First-principles data

formula; case; functional; remark; result
substitutional Sb on Ge or Si sites at the Ge/Si0.25Ge0.75(001) interface; 1.59·10¹⁴ at./cm²; r2SCAN; the alloy is an ordered stand-in; "energy at the Ge site in bulk Si0.25Ge0.75 relative to the main interface site -0.01 eV; energy at the Si site in bulk Si0.25Ge0.75 relative to the main interface site 0.02 eV; E(Si site, 6th atomic layer of Si0.25Ge0.75) − E(main interface site) 0.02 eV; energy relative to the main interface site (Ge site, third atomic layer of Si0.25Ge0.75) 0.00 eV; dopant energy on the Ge lattice site in the second Si0.25Ge0.75 atomic layer from the interface, relative to the primary interface site 0.01 eV; relative energy when substituting for Ge in the first Si0.25Ge0.75 atomic layer (main interface site = 0) 0.03 eV"
Cd2SeTe(001)/Nb interface; -; r2SCAN; -; γ_int 0.19 J/m2
InxAl1−xN (x = 0.125)/AlxGa1−xN (x = 0.875) on a (10−10) In0.125Al0.875N substrate; -; HSE06 + spin-orbit coupling; this method failed a lab check: barrier for holes; barrier height for holes going from the first layer to the second layer 0.189 eV
cubic AlAs(110)/tetragonal HgI2(001) junction; -; r²SCAN+rVV10; -; "interface separation energy 0.45 J/m2; d_min (film–substrate) 2.53 Å; interface dipole 0.23 eV"
P31c Si3N4(10-10) on F-43m GaN(110); -; r²SCAN+rVV10; -; "interface separation energy 2.79 J/m2; d_min (film–substrate) 1.71 Å; interface dipole -0.52 eV"
Al0.5Y0.5O1.29N0.14/Ge interface; -; r²SCAN with hybrid band edges; "a learned potential made the glass; this method failed its lab check"; "ΔEc (insulator relative to the semiconductor) 2.642 eV; ΔEv (hole barrier) 2.221 eV"
hexagonal AlN(11-20) covered by tetragonal TlAlF4(001); -; r²SCAN+rVV10 with HSE06 band edges; -; "barrier height for holes going from the film to the substrate -0.44 eV; barrier height for electrons going from the substrate to the film -0.82 eV"
Pt3Sn(111) on a zabuyelite-type Li2CO3(001) substrate; -; r²SCAN+rVV10 with HSE06 band edges; -; ΦBn 4.42 eV
Mo0.5W0.5Te2 on PtSeTe; -; r²SCAN+rVV10; -; "interfacial binding energy (Eb) 15.70 meV Å⁻²; interlayer spacing 3.866 Å; interface dipole -0.075 eV"
hexagonal Zn(0001)/monoclinic ZrSe3(001) junction; -; r²SCAN+rVV10; this method failed a lab check: work of separation; interface separation energy 0.66 J/m2
Se in place of Si at the interface of WSi2(110) on Si(111); 1.95×10¹⁴ per cm²; r2SCAN; "a lone dopant may differ; an idealized interface; this method failed its lab check"; ΔΦBn (doped − undoped) -0.05 eV
Co(0001) on a HfO2(111) (baddeleyite type) substrate; -; r²SCAN+rVV10; this method failed a lab check: a work of adhesion's change between two substrates; "work of interfacial separation per unit area 1.30 J/m2; adhesion work (no more than twice the surface energy of the metal) 1.30 J/m2; Young–Dupré contact angle 119 °"
hexagonal MoSe2(0001) covered by monoclinic Y2GeO5(20-1); -; r²SCAN+rVV10 with HSE06 band edges; -; "barrier height for holes going from the film to the substrate -1.88 eV; barrier height for electrons going from the substrate to the film 2.58 eV"
CdTe(001)/VSn2 interface; -; r²SCAN with HSE06 band edges; this method failed its lab check; "ΦBn 0.34 eV; ΦBp 0.91 eV"
Fm-3m ZrN(100) on R-3m TlSbTe2(10-14); -; r²SCAN+rVV10; this method failed a lab check: work of separation; interface separation energy 1.44 J/m2
orthorhombic SiS2(010)/orthorhombic Sb2Se3(100) junction; -; r²SCAN+rVV10; -; "interface separation energy 0.18 J/m2; d_min (film–substrate) 3.51 Å; interface dipole -0.08 eV"